DFT results

With HSE06 hybrid DFT, we obtain for Sn on Hf's site next to W on Hf's site in monoclinic HfO2 (P21/c) (charge +1, spin 1/2, about C1 symmetry, nucleus: Sn with 6 O at 2.02 to 2.17 Å, part of the defect, 3.65 Å from the atom with the most spin) a spin-up minus spin-down electron count in the atom's Voronoi cell of 0.002 electrons, a site-projected net spin of s character (PAW sphere) of 0.002 electrons and a net p-electron spin within the atom's projector augmented-wave sphere of 0.001 electrons. With LAK on r2SCAN geometries, we obtain for an O atom (bonded to 1 Ga and 2 Zn; 2.93 Å from the defect) at an O vacancy (charge 0; the missing O was bonded to 2 In, 1 Ga and 1 Zn; nearest metals Ga at 1.6 Å, In at 1.9 Å, Zn at 2.3 Å, In at 2.7 Å and Ga at 3.0 Å) in amorphous In-Ga-Zn-O (In:Ga:Zn = 1:1:2) (remark: such values missed their lab check; a learned potential made the glass; includes a lasting rearrangement of the glass) a C_Q(¹⁷O) of 4.31 MHz. Calculations on perovskite BaTiO₃ with 1 Zn_Ti and 2 Ta_Ti substitutions in 8 formula units (lowest arrangement found, stress-free, space group Cm, pseudocubic axes a ≤ b ≤ c, single domain at 0 K and fixed strain) with DFT (PBEsol) (remark: the same calculation in r2SCAN+rVV10 missed its lab check; the cell is polar, so this may be a frozen ferroelectric's response) yield an effective k value along a over ±1 MV/cm of 72.2, a polarization change ΔP along a under 1 MV/cm applied in the dielectrically stiffer sense of 5.78 μC/cm², a stored energy density ∫E dP from 0 to 1 MV/cm along a, in the stiffer sense of 2.75 J/cm³, a field-induced polarization along a at 1 MV/cm (softer sense) of 6.83 μC/cm² and an a-axis stored energy density U at 1 MV/cm for the softer polarity of 3.36 J/cm³. With LAK on r2SCAN geometries, we obtain for an O atom (bonded to 3 Ga; to 4 Ga without the defect; 2.19 Å from the defect) at an O vacancy (charge +2; the missing O was bonded to 3 Ga; nearest metals Ga at 2.1 Å, Ga at 2.1 Å, Ga at 2.2 Å, Ga at 3.1 Å and Ga at 3.1 Å) in am-Ga₂O₃ (remark: such values missed their lab check; a learned potential made the glass) a C_Q(¹⁷O) of 3.79 MHz.